Simulation summary

Ca4GaSn3 (space group Pmm2) by r2SCAN -> Sn 5p orbital occupancy per atom 3.6, band center ε_5p − E<sub>F</sub> of occupied Sn states -2.19 eV
cubic CoMgNaH<sub>6</sub> (space group F-43m) by r2SCAN -> elastic constant C<sub>11</sub> 116 GPa, elastic constant C<sub>12</sub> 28.7 GPa, elastic constant C<sub>44</sub> 38.0 GPa
hexagonal Sn<sub>2</sub>Al<sub>3</sub>PdSc<sub>3</sub> (space group P-62m) by r2SCAN (remark: metallic, and in good metals electrons carry most of the heat) -> bulk-to-shear modulus ratio 1.77, v<sub>l</sub> 5.55 km s⁻¹, sound velocity v<sub>T</sub> (shear mode) 3.15 km s⁻¹, average speed of sound 3.50 km s⁻¹, characteristic Debye temperature Θ 387 K, κ<sub>L</sub>,min 0.91 W m⁻¹ K⁻¹
Y2NiRh4B4 (space group Fmmm) by r2SCAN -> DOS at the Fermi level 0.37 per eV per atom
cubic AuEuSrSb (space group F-43m) by r2SCAN+rVV10 -> avg. Bader charge (Sr) 1.38 e, avg. Bader charge (Eu) 1.31 e, avg. Bader charge (Au) -1.14 e, avg. Bader charge (Sb) -1.55 e
trigonal Cr<sub>8</sub>Ta<sub>3</sub>Hf (space group P3m1) by r2SCAN (remark: metallic, and in good metals electrons carry most of the heat) -> bulk-to-shear modulus ratio 3.03, v<sub>l</sub> 5.58 km s⁻¹, sound velocity v<sub>T</sub> (shear mode) 2.67 km s⁻¹, average speed of sound 3.00 km s⁻¹, characteristic Debye temperature Θ 372 K, κ<sub>L</sub>,min 1.1 W m⁻¹ K⁻¹
orthorhombic CoVZr (space group Amm2) by r2SCAN -> E<sub>f</sub> -0.14 eV atom⁻¹
monoclinic InBeNaF<sub>4</sub> (space group P2<sub>1</sub>/m) by r2SCAN+rVV10 -> cell volume per atom 14.2 Å^3/atom
RhS2O6F2 (space group P-1) by r2SCAN+rVV10 -> bulk-to-shear modulus ratio 1.61, v<sub>l</sub> 3.61 km s⁻¹, sound velocity v<sub>T</sub> (shear mode) 2.10 km s⁻¹, average speed of sound 2.33 km s⁻¹, characteristic Debye temperature Θ 293 K, κ<sub>L</sub>,min 0.78 W m⁻¹ K⁻¹
hexagonal ZnPdLu (space group P-62m) by r2SCAN -> worst-axis ρ<sub>0λ</sub> 20.3 ×10⁻¹⁶ Ω m²
Y2PtCuGa4 (space group Amm2) by r2SCAN -> cell volume per atom 17.9 Å^3/atom
Ca4BiNTe (space group Cmcm) by r2SCAN+rVV10 -> bulk-to-shear modulus ratio 1.50, v<sub>l</sub> 4.50 km s⁻¹, sound velocity v<sub>T</sub> (shear mode) 2.67 km s⁻¹, average speed of sound 2.96 km s⁻¹, characteristic Debye temperature Θ 297 K, κ<sub>L</sub>,min 0.62 W m⁻¹ K⁻¹